DFT results

rhombohedral BaSn2Sb2 (R-3m, rhombohedral), element: Sn by r2SCAN, calibrated → isomer shift of ¹¹⁹Sn 2.86 mm/s
monoclinic IrAl4 (C2/m, monoclinic) by r2SCAN → bulk modulus 125 GPa
cubic CsSrBiO3 (P213, cubic) by r2SCAN → theoretical band gap 4.0 eV
monoclinic CuB3SeS3 (C2/m, monoclinic), temperature: 300 by r2SCAN → share of the heat-carrying phonons' scattering that is by four-phonon collisions at 300 K by the Boltzmann equation in r2SCAN 10.8 %, free path beyond which half of the heat is carried at 300 K by the Boltzmann equation in r2SCAN 41.7 nm
BaGeTeO6 (P312) by r2SCAN → net moment 0.0 μB/atom
AgHgCdInS4 (I-4) by r2SCAN+rVV10 → density 5.57 g/cm³, energy above competing phases 20 meV/atom, cohesive energy 3.04 eV/atom
cubic Ba3PbS4 (Pm-3m, cubic) by r2SCAN → electronic permittivity by r2SCAN 6.36
cubic SmBi3(100) slab (Pm-3m, cubic) by r2SCAN+rVV10 → surface energy 0.6 J/m2
monoclinic ZnAlP2N5 (Cm, monoclinic) by r2SCAN → bulk modulus 145 GPa
rhombohedral LuTaV2O6 (R3, rhombohedral), temperature: 300 by r2SCAN+U (remark: without scattering by spins) → lattice thermal conductivity in its best direction at 300 K by the Boltzmann equation in r2SCAN+U 13.57 W/(m K), mean lattice thermal conductivity with one isotope of each element at 300 K by the Boltzmann equation in r2SCAN+U 12.44 W/(m K), lattice thermal conductivity along a at 300 K by the Boltzmann equation in r2SCAN+U 11.87 W/(m K), lattice thermal conductivity along b at 300 K by the Boltzmann equation in r2SCAN+U 11.87 W/(m K), lattice thermal conductivity along c at 300 K by the Boltzmann equation in r2SCAN+U 13.57 W/(m K)
β-HfMo2O8 (C2/c) by r2SCAN → density 5.83 g/cm³, energy above competing phases -6 meV/atom, cohesive energy 6.22 eV/atom
SnGeO4 (Cmmm), (110) surface by r2SCAN → surface energy 1.3 J/m2
monoclinic Ga2Al2GeO8 (C2/m, monoclinic), pair: Al Ga by PET-MAD, in a cluster expansion on structures that the potential relaxed and DFT didn't → disordering temperature by a learned potential's cluster expansion 620 K, temperature of full disorder by a learned potential's cluster expansion 3720 K, share of antisites at 1000 K by a learned potential's cluster expansion 31.1 %, ordering energy by a learned potential's cluster expansion 11 meV per atom
RbLi3Lu2O5 (Cmcm), (130) surface by r2SCAN → surface energy 0.7 J/m2
monoclinic Hf2Ta2O9 (P2/m, monoclinic) by r2SCAN → net moment 0.0 μB/atom
tetragonal Ag2AuSn5P6 (I-42m, tetragonal), temperature: 300 by Boltzmann equation in r2SCAN → lattice thermal conductivity in its worst direction at 300 K by the Boltzmann equation in r2SCAN 0.50 W/(m K), ratio of the best direction's lattice thermal conductivity to the worst's at 300 K by the Boltzmann equation in r2SCAN 1.11, mean width of the phonons, as a share of their frequency, at 300 K by the Boltzmann equation in r2SCAN 5.82 %, share of the lattice thermal conductivity that is tunnelling between modes at 300 K by the Boltzmann equation in r2SCAN 44.94 %
trigonal zirconium molybdate (ZrMo2O8) (P-3m1, trigonal) by r2SCAN → energy of formation -2.5 eV/atom
Li2Zn3GeP4 (P-42m) by r2SCANh → energy of formation -0.5 eV/atom
CaGe3Te4 (R3m), temperature: 600, bands: hse06, carriers: holes, doping: 19 by perturbation theory (r2SCAN) → electronic permittivity, as AMSET was given it 18.8
tetragonal B2AsP (P-4m2, tetragonal), temperature: 300 by r2SCAN+rVV10 → lattice thermal conductivity in its best direction at 300 K by the Boltzmann equation in r2SCAN 445.92 W/(m K), mean lattice thermal conductivity with one isotope of each element at 300 K by the Boltzmann equation in r2SCAN 439.90 W/(m K), share of the heat-carrying phonons' scattering that is by four-phonon collisions at 300 K by the Boltzmann equation in r2SCAN 4.4 %, free path beyond which half of the heat is carried at 300 K by the Boltzmann equation in r2SCAN 720.3 nm, lattice thermal conductivity along a at 300 K by the Boltzmann equation in r2SCAN 445.92 W/(m K), lattice thermal conductivity along b at 300 K by the Boltzmann equation in r2SCAN 445.92 W/(m K)
monoclinic GaAl(H2S)BrCl5·H2O (P21, monoclinic) by r2SCAN+rVV10 → bulk modulus 8 GPa
PtC (Fm-3m) by r2SCAN → density 15.63 g/cm³, energy above competing phases 1452 meV/atom, cohesive energy 5.18 eV/atom, states at Fermi level 0.48 per eV per atom
rhombohedral BaCeSb2 (R-3m, rhombohedral) by r2SCAN+rVV10 → energy of formation -1.2 eV/atom
hexagonal TmCrS3 (P6322, hexagonal) by r2SCAN → density-of-states mass of the electrons 4.66 mₑ, density-of-states mass of the holes 2.48 mₑ, electrons' least distance to the next band, among the states near their edge 0.28 eV, electron mass in the lightest direction 1.02 mₑ, electron mass in the heaviest direction 2.76 mₑ, distance from the electrons' edge to the other spin's 0.00 eV